| Compound | Symmetry | Method | Remark | Energy of mixing from BaO and BaS in the F-43m structure [meV/atom] |
|---|---|---|---|---|
| cubic Ba4S3O | P-43m, #215 | WC | doubtful: it includes the strain energy of another functional's geometry | 26.35 |